At the r2SCAN+rVV10 level, the (10$\bar{1}$0) face of La3 Sb5 Ti1 (space group P6$_3$/mcm, no. 193) (outermost layer La, subsurface Sb) shows a change in distance of the outermost La atoms from the slab midplane on relaxation of -0.24 Å.
At the HSE06 level, the (010) face of Cs1 H1 O8 P2 Zn2 (space group Cmce, no. 64) (outermost layer a half layer of CsH, subsurface O, from the bulk band edges) shows a CBM depth below vacuum of 0.70 eV.
At the r2SCAN+rVV10 with HSE06 band edges level, Al replacing Sn (Al$_{Sn}$) in 4H-tin disulfide (space group P6$_3$mc, no. 186) (at the defect's most favorable μ limit) shows a defect formation energy E^f for a mid-gap Fermi level of 0.87 eV.
According to r2SCAN, C hopping between interstitial positions in CdTe (cadmium telluride) (net charge 0, unpaired electrons: 2) (remark: If the spin changes on the way, to 0 unpaired electrons, the barrier in r2SCAN could be as low as 0.78 eV; If the spin changes on the way, to 0 unpaired electrons, the barrier in HSE06 could be as low as 0.80 eV) has a barrier to long-range migration in three dimensions of 0.98 eV.
At the r2SCAN level, the (11$\bar{2}$0) face of Ag6 F12 Mn1 (space group R$\bar{3}$, no. 148) (outermost layer AgF, subsurface AgF and F) shows an electron work function of 6.34 eV.
At the r2SCAN level, a random alloy of AgIn$_{0.9}$Al$_{0.1}$O$_2$ (space group R$\bar{3}$m, no. 166) shows a mixing enthalpy ΔH$_{mix}$ of 13.6 meV/atom, a regular solution parameter Ω of 0.604 eV per shared site, a volumetric mass density of 7.12 g/cc and a deviation from Vegard's law, (V − V$_{Vegard}$)/V$_{Vegard}$ of -0.1 %.
According to r2SCAN+rVV10, the (101) face of Cs$_2$WS$_4$ (cesium tetrathiotungstate) (space group Pnma, no. 62) (outermost layer Cs, subsurface 2 S and S, from the bulk band edges) has a CBM depth below vacuum of 2.82 eV.
At the r2SCAN level, the (100) face of Mo1 O6 Ta2 (space group C2/m, no. 12) (outermost layer Mo, subsurface O) shows an E$_{surf}$ of 1.10 J m-2.
According to r2SCAN, a random alloy of Te(O$_{0.9375}$S$_{0.0625}$)$_2$ (space group P4$_1$2$_1$2, no. 92) has a mixing enthalpy ΔH$_{mix}$ of 29.1 meV/atom, a regular solution parameter Ω of 0.745 eV per shared site, a volumetric mass density of 5.60 g/cc and a deviation from Vegard's law, (V − V$_{Vegard}$)/V$_{Vegard}$ of 1.8 %.
According to r2SCAN with HSE06 band edges, a missing Be atom (V$_{Be}$) in Be1 Cd1 S2 (space group Pna2$_1$, no. 33) (at the defect's most favorable μ limit) (remark: further charges may be stable) has a defect formation energy E^f for a mid-gap Fermi level of 1.28 eV.
According to r2SCAN+rVV10, a neutral missing Te atom (V$_{Te}$) in Bi1 Ho3 K4 Te8 (space group R$\bar{3}$m, no. 166) (18h site at (0.16, 0.84, 0.1), Te-rich conditions) has a formation energy E$_f$ of 3.05 eV.
At the HSE06 level, S vacancy in AgHg2GaS4 (space group I-42m) (remark: further charges may be stable) shows a (2+/0) CTL above the VBM of 0.94 eV and a (2+/0) CTL below the CBM of 0.25 eV.